First-principles data

Within HSE06 (relaxed in HSE06), chlorine interstitial defect in a-Ga-Zn-O, Ga/Zn = 2/1 (mean value over the sites) (remark: a learned potential made the glass; not checked against measurements; a lower hop is often missed; one hop doesn't show how mobile it is) is found to have a lowest barrier to a single site-to-site hop of Cl, q = -1 of 1.30 eV.
Within DFT (r2SCAN), O vacancy in amorphous In–Mg–Zn–O with a cation ratio In:Mg:Zn of 3:1:2 (mean value over the sites) (remark: a learned potential made the glass; not checked against measurements) is found to have an Em,min for one vacancy hop, q = +2 of 0.74 eV.
Within DD-PBE0, O vacancy in amorphous In–Ga–Sn–O with a cation ratio In:Ga:Sn of 4:1:1 (mean value over the sites) (remark: a learned potential made the glass; not checked against measurements; only 6 of 24 sites gave a value; in r2SCAN it would probably ionise first at most sites; a larger cell would probably lower r2SCAN's barrier at some sites) is found to have an Em,min for one vacancy hop, q = 0 of 1.73 eV.